Simulation summary

| crystal | symmetry | case | theory | remark | result |
|---|---|---|---|---|---|
| amorphous Ga-Zn-O with Ga:Zn = 5:1 | - | Ga atom (bonded to 5 O; to 6 O without the defect; 2.44 Å from the defect) at an O vacancy with one H 4.0 Å away (charge +1; as H on metal; the missing O was bonded to 3 Ga; the metals nearest to the vacant site are Ga at 1.7 Å, Ga at 2.1 Å, Ga at 2.4 Å, Ga at 3.0 Å and Ga at 3.4 Å) | r2SCAN | such values missed their lab check; a learned potential made the glass; includes a lasting rearrangement of the glass | quadrupole coupling C_Q of ⁷¹Ga 12.7 MHz; field-gradient asymmetry η 0.74 |
| the aqueous cleavage of the Sn-O bond of Sn(OH)3-OSn(OH)3 (a cluster model of SnO2) by HF2⁻ | - | 2 further explicit waters, etchant at 1 mol/L, a path on which the metal first binds the new group | LC-ωPBE-D3(BJ)/SMD//B3LYP-D4 | this method missed its lab check; includes the metal's uptake of water; the metal may hold too few waters; forms with a further bridge, which can be much lower, were left out | Gibbs energy of the reactant complex relative to the separated reactants (25 °C) -42.8 kJ/mol; Gibbs energy of the first transition state relative to the separated reactants (Sn-F forms and H transfer, 25 °C) -29.5 kJ/mol; Gibbs energy of the first intermediate relative to the separated reactants (with the bond whole and a new group other than water on the metal, 25 °C) -91.8 kJ/mol; Gibbs energy of the second transition state relative to the separated reactants (Sn-F forms, 25 °C) -78.0 kJ/mol; Gibbs energy of the second intermediate relative to the separated reactants (with the bond whole and a new group other than water on the metal, 25 °C) -140.5 kJ/mol; Gibbs energy of the third transition state relative to the separated reactants (Sn-O breaks, 25 °C) -84.5 kJ/mol |
| amorphous In-Zn-O with In:Zn = 5:1 | - | O atom (bonded to 4 In; 3.99 Å from the defect) at interstitial H (charge +1; as a hydroxyl; nearest metals Zn at 2.4 Å, In at 2.6 Å, Zn at 2.7 Å, In at 2.7 Å and In at 2.8 Å) | LAK on r2SCAN geometries | such values missed their lab check; a learned potential made the glass; the sign means little, as η is near 1 | quadrupole coupling C_Q of ¹⁷O 1.62 MHz |
| Si0.5Ge0.5(100)-(2×1), with one Cl on each dimer atom | - | etch step (*Ge)2GeCl2 → the surface without it + GeCl2(g) (GeCl2 leaving; once the site has reacted with 1 HCl), at the Ge that starts bonded to Cl at 2.17, Cl at 2.18, Ge at 2.45 and Ge at 2.46 Å, whose 2.45 Å bond breaks, whose 2.46 Å bond breaks, 1.22 nm² cell | RPBE//r2SCAN+rVV10 | not checked against measurements; includes the strain of a crowded layer; one random arrangement of the alloy | reaction energy (to the adsorbed products, before desorption) 0.15 eV |
| RuAl | Pm-3m | Ti-C pair (Ti on Al's site and interstitial C), CsCl type structure, 108-site supercell | r2SCAN | - | Ti-C distance (in the most stable configuration found) 3.39 Å |
| pentatitanium trisilicide | P6₃/mcm | V_Si–B complex, nearest neighbors of B: 9 Ti | RPBE on rescaled r2SCAN geometries | not checked against measurements | binding energy of interstitial B to the vacancy (positive if they attract, without zero-point energy) 1.53 eV; binding energy of interstitial B to the vacancy (positive if they attract, with zero-point energy from r2SCAN) 1.56 eV |
| amorphous In-Ga-O with In:Ga = 1:5 | - | O atom (neighbours Ga at 1.89 Å (which has 4 O), Ga at 1.95 Å (5 O), In at 2.31 Å (6 O), In at 2.57 Å (6 O)), quenched structure 7, no defects, broadening of 1 eV, energy axis shifted so the ZnO peak matches experiment | r2SCAN with a full core hole | not checked against measurements; a learned potential made the glass | peak cross-section of the O K-edge absorption (1st of 3 peaks) 1.39 Mb; peak cross-section of the O K-edge absorption (2nd of 3 peaks) 0.70 Mb; peak cross-section of the O K-edge absorption (3rd of 3 peaks) 0.40 Mb |
| interstitial Ag atom in the vicinity of the a-Al₂O₃/a-InGaZn₄O₇ interface | - | a-InGaZn₄O₇, 0.1 Å from interface 1, bonding 4 O (charge +3) / 4 O + 1 Zn (charge +1) | HISS | one site in one model; includes a wider rearrangement of the stack; the defect moves or rebonds away from this site; not converged with the cell's size; its depth differs with its charge | transition level above valence band of amorphous InGaZn4O7 (+2/+1) 1.37 eV |
| ZrF₄ (amorphous) | - | ligand transfer F* + Hhfac → hfac* + HF, which hands hfac to a top Zr atom (originally bonded to 6 F), 1.39 nm² surface cell | r2SCAN+rVV10 | one site of one small amorphous model; the saddle may be that of another motion | O-Zr distance at the transition state (a bond that the reaction forms) 2.16 Å; H-F distance at the transition state (a bond that the reaction forms) 0.93 Å; H-O distance at the transition state (a bond that the reaction breaks) 2.96 Å; lower bound on the transition state's imaginary frequency 239 cm-1 |
| ruthenium dioxide | P4₂/mnm | Cᵢ defect, ground-state site, C–O coordination number 4, carbon uptake from CH₄ with H₂ evolution | r2SCAN | not checked against measurements; run without spin, though r2SCAN would give the crystal moments | solution energy (without zero-point energy) 3.91 eV; solution energy (with zero-point energy) 3.41 eV |
| nitrided SiO₂ on the (0001) and (000-1) faces of 4H-SiC | - | C atom (bonded to 4 Si at 1.81 to 1.98 Å; 2.8 Å from the defect's centre; 1.3 Å into the 4H-SiC from the interface at the Si face (0001) of 4H-SiC) at interstitial H (charge +1; 1.5 Å into the amorphous SiO2 from the interface at the Si face (0001) of 4H-SiC) in a stack | HSE06 ΔSCF | atoms' shifts narrowly missed their lab check; one small model of the interface; includes a wider rearrangement of the stack; atoms move off their sites | core-level C 1s binding-energy shift (relative to the mean line inside the 4H-SiC without the defect) 1.10 eV |
| clean Si(100)-p(2×2) asymmetric-dimer surface after addition of 13.5 F/nm² | - | one impact of a neutral 25 eV Ne atom, perpendicular impact on a slab at 0 K, lateral offsets of 0.72 Å from F lying 1.0 Å above the uppermost host atom and 1.81 Å from Si lying 0.2 Å below it, depth positive below that atom | r2SCAN molecular dynamics | one trajectory, not a mean | kinetic energy of the slab (at 188.3 fs) 9.72 eV; kinetic energy of the slab (at 482.3 fs) 7.53 eV |
| reaction Ti(CH3)2Cp2* + H* → Ti(CH3)2(Cp)* + CpH* on N/Ti-terminated TiN(100) | - | - | harmonic transition-state theory on optB88-vdW//rev-vdW-DF2 | the same calculation in rev-vdW-DF2 missed its lab check on barriers; only an estimate, as no saddle converged | log10 of the forward rate constant in s⁻¹ (200 °C, per site at unit coverages) -5.7; log10 of the forward rate constant in s⁻¹ (300 °C, per site at unit coverages) -2.5; log10 of the forward rate constant in s⁻¹ (400 °C, per site at unit coverages) -0.2; log10 of the backward rate constant in s⁻¹ (300 °C, per site at unit coverages) -9.0 |
| amorphous phase of In-Ga-Zn-O with 2:3:1 cation stoichiometry | - | O atom (neighbours Ga at 1.94 Å (which has 5 O), Ga at 1.95 Å (5 O), Ga at 2.15 Å (5 O), In at 2.18 Å (5 O); 2.49 Å from the defect) at an O vacancy (charge 0; the missing O was bonded to 1 In and 2 Ga; nearest metals Ga at 1.5 Å, Ga at 1.5 Å, In at 2.3 Å, Ga at 2.7 Å and Ga at 3.5 Å), broadened by 1 eV, energy scale aligned to the experimental peak of ZnO | LAK with a full core hole on r2SCAN geometries | not checked against measurements; a learned potential made the glass | peak cross-section of the O K-edge absorption (1st of 2 peaks) 1.22 Mb; peak cross-section of the O K-edge absorption (2nd of 2 peaks) 0.84 Mb |
| aluminum | Fm-3m | random substitution of aluminum by antimony, defect-to-lattice-site ratio 12.0:100 | PBEsol | a cell changed shape, which a film might not allow | root-mean-square displacement of the atoms from their lattice sites 0.21 Å; largest principal strain against the perfect crystal at equal volume (in any cell, uncertain by up to 2 points) 3.6 % |
| oxygen vacancy (V_O) in the vicinity of the HfO₂/Si(001) interface | - | 6.5 Å into amorphous HfO₂ from interface 1, the upper Si(001) face against HfO₂ | TASK | one site in one model; one charge is only metastable; the same calculation in HSE06 missed its lab check | transition level above valence band of Si (+1/0) 1.26 eV |
| normal spinel magnesium aluminate | - | Re_{Al} defect | r2SCAN | - | Bader charge of the Re atom (defect charge -2) 0.49 e |
| diffusion of the pair of substitutional Cl and a vacancy on Cu sites in bulk θ-CuAl2 | - | - | PBEsol | not checked against measurements; the defect's lowest form includes an antisite, and might come apart; a path might leave an antisite behind | migration barrier 1.33 eV |
| two-layer PtSSe-on-GaS stack in AbbA BcA order, Se-Pt-S from the bottom within PtSSe | - | stacking listed bottom to top, anions in uppercase, layers strained to a common in-plane lattice constant | LDA | not checked against measurements | interlayer spacing between the facing atomic planes 2.997 Å; electrostatic potential step (vacuum above minus below) -864.2 mV; interlayer shear mode of rigid layers 16.3 cm-1; interlayer breathing mode of rigid layers 26.8 cm-1 |
| beta-silicon nitride | - | Ge_{Si}-O_{N} complex, lowest-energy structure taken separately for each charge | HSE06 | not checked against measurements | change in formation energy at a hydrostatic volume change of -1.5% (charge -1, Fermi level at the valence band top) 93 meV; change in formation energy at a hydrostatic volume change of +1.5% (charge -1, Fermi level at the valence band top) -108 meV; change in formation energy at -2% biaxial strain in the (001) plane (charge -1, Fermi level at the valence band top) 288 meV; change in formation energy at +2% biaxial strain in the (001) plane (charge -1, Fermi level at the valence band top) -420 meV; change in formation energy at -1% strain under uniaxial stress along [100] in the most favourable orientation (charge -1, Fermi level at the valence band top) -48 meV; change in formation energy at +1% strain under uniaxial stress along [100] in the most favourable orientation (charge -1, Fermi level at the valence band top) -126 meV |
| isolated Hf atom on defective free-standing ML 1T-SnS₂ (one V_S, upper S sublayer) | - | - | rev-vdW-DF2 on r2SCAN+rVV10 geometries | the same calculation in r2SCAN+rVV10 missed its lab check; a lower state that displaces an atom of the sheet isn't counted | energy relative to an adatom on the pristine sheet (at its deepest site) -2.17 eV |
| bare WC(0001), ending in W | - | ordered monolayer of the amine C8H19N (R-NH2 → RNH2*, R = octyl), 5.47 molecules per nm², 2 per cell | rev-vdW-DF2 | - | number of gauche bonds in the tails 0 per cell; mean number of bonds to the surface 1 per molecule; mean bond length from the molecule's N to the surface's W 2.35 Å |
| c-boron nitride | - | Gd_{B} defect | DD-RSH-CAM | not converged with the cell's size | zero phonon line (electron capture at charge +1) 5.75 eV; relaxation energy (electron capture at charge +1) 0.72 eV; mean phonon energy (electron capture at charge +1) 117 meV; classical barrier to nonradiative capture (electron capture at charge +1) 8.84 eV; emission peak if radiative (electron capture at charge +1) 5.04 eV; emission width at 300 K (electron capture at charge +1) 0.69 eV |
| a shorted capacitor of polar (Pca21) Hf0.5Zr0.5O2 (001) between RuAl(110) electrodes | - | 8 cation planes thick, ordered alloy, CsCl-type RuAl strained to fit the film, abrupt single-domain model, polarization counted from cubic fluorite, with 1/2 O removed and 1/2 N added for each outermost cation at its top interface, polarized toward the top interface | LDA on r2SCAN+rVV10 geometries | not checked against measurements; includes any change in the interface's reconstruction | energy change from the stoichiometric interface (relative to O2 and N2 at 0 K, uncorrected) 2.36 eV per O replaced |